With DFT (r2SCAN), we obtain for LiAgO (space group I4/mmm) a magnetic moment per atom of 0.00 μ_B/atom.
Calculations on LiZr$_{2}$Os$_{3}$Si$_{3}$ (space group Amm2) with DFT (r2SCAN) yield a magnetic moment per atom of 0.00 μ_B/atom.
Calculations on HfTe2 (space group P63mc) with optB88-vdW yield a magnetic moment per atom of 0.00 μ_B/atom.
With r²SCAN+rVV10, we obtain for MgGeTeO$_{6}$ (space group P$\bar{3}$1c) a magnetic moment per atom of 0.00 μ_B/atom.